Computed values

[EAM (force field)] AlCuMo₂ (P4/mmm) (remark: without LO-TO splitting): maximum zone-center phonon frequency (no LO-TO splitting) = 264 cm⁻¹
[rVV10] AsF₃ (Pna2₁), at 4.5 GPa (remark: without LO-TO splitting): maximum zone-center phonon frequency (no LO-TO splitting) = 642 cm⁻¹
[DFT-PBEsol] L12 TiAl3 (Pm-3m) (remark: without LO-TO splitting): maximum zone-center phonon frequency (no LO-TO splitting) = 352 cm⁻¹
[DFT-PBEsol] Ag₂CuSiTe₄ (I4̄2m) (remark: without LO-TO splitting): maximum zone-center phonon frequency (no LO-TO splitting) = 319 cm⁻¹
[DFT-PBEsol] GeSnSr₂Zn₂ (P6̄m2) (remark: without LO-TO splitting): maximum zone-center phonon frequency (no LO-TO splitting) = 217 cm⁻¹
[DFT-PBEsol] LaMoNAs (P4/nmm) (remark: without LO-TO splitting): maximum zone-center phonon frequency (no LO-TO splitting) = 625 cm⁻¹
[DFT-PBEsol] RuAl2 (I4/mmm) (remark: without LO-TO splitting): maximum zone-center phonon frequency (no LO-TO splitting) = 450 cm⁻¹
[non-SCC DFTB (tight binding)] Si5C3 (R3m), +1% uniaxial strain along [0001] (remark: doubtful: it relaxed to a cell whose proportions differ from the given one's by over 8%; without LO-TO splitting): maximum zone-center phonon frequency (no LO-TO splitting) = 1013 cm⁻¹
[DFT-r2SCAN] CoIr₃Sb₄Te₄ (R3), (0001) biaxial strain, ε = -2.4% (remark: without LO-TO splitting): maximum zone-center phonon frequency (no LO-TO splitting) = 248 cm⁻¹
[DFT-PBEsol] Al8P7As (P3m1) (remark: without LO-TO splitting): maximum zone-center phonon frequency (no LO-TO splitting) = 475 cm⁻¹
[DFT-PBEsol] Al₆AsPS₄ (C2/m), with the lattice vectors of Sc₆AsPS₄ (remark: without LO-TO splitting): maximum zone-center phonon frequency (no LO-TO splitting) = 337 cm⁻¹
[DFT-r2SCAN] Cu₂LaZn₂ (I4/mmm), (110) biaxial strain, ε = +2% (remark: without LO-TO splitting): maximum zone-center phonon frequency (no LO-TO splitting) = 179 cm⁻¹